Computed values

Calculations on Mo(CO)6 adsorbed on germanium (100)-(2×1) terminated with one Cl per dimer atom (intact molecule, surface coverage 0.78 nm^-2) with r2SCAN+rVV10 yield a shortest nonbonded distance from adsorbate C to surface Cl of 3.25 Å and a largest change in Mo-C bond length on adsorption of -0.012 Å.